{"compound": "magnesium chromate(VI)", "space_group": "P6₃mc, No. 186", "method": "DFT (r2SCAN)", "bulk modulus [GPa]": 88}
{"compound": "Ba2Ru2Cu4P5", "space_group": "I4mm", "method": "DFT (r2SCAN)", "bulk modulus [GPa]": 84}
{"compound": "Ru₂NbPr", "space_group": "P4/mmm, No. 123", "method": "DFT (r2SCAN)", "bulk modulus [GPa]": 153}
{"compound": "Sc₆CO₆", "space_group": "R3̄m, No. 166", "method": "DFT (r2SCAN)", "bulk modulus [GPa]": 168}
{"compound": "NiBe", "space_group": "Pm-3m", "system": "no spin", "method": "DFT (r2SCAN)", "bulk modulus [GPa]": 199}
{"compound": "BaB2S", "space_group": "P4/mmm", "method": "DFT (r2SCAN)", "bulk modulus [GPa]": 67}
{"compound": "Dy2Ir3Ga9", "space_group": "Cmcm", "method": "DFT (r2SCAN)", "bulk modulus [GPa]": 143}
{"compound": "Nb₉CsC₆Se₆", "space_group": "P3̄1m, No. 162", "method": "DFT (r2SCAN)", "bulk modulus [GPa]": 71}
{"compound": "Ba3P2Te6", "space_group": "R-3c", "method": "DFT (r2SCAN)", "bulk modulus [GPa]": 23}
{"compound": "AlGaIr₂", "space_group": "Fm3̄m, No. 225", "method": "DFT (r2SCAN)", "bulk modulus [GPa]": 251}
{"compound": "In₆Pd₄RhLi₅", "space_group": "F4̄3m, No. 216", "method": "r2SCAN+rVV10", "bulk modulus [GPa]": 89}
{"compound": "Y₂SbO₂", "space_group": "I4/mmm, No. 139", "method": "DFT (r2SCAN)", "bulk modulus [GPa]": 80}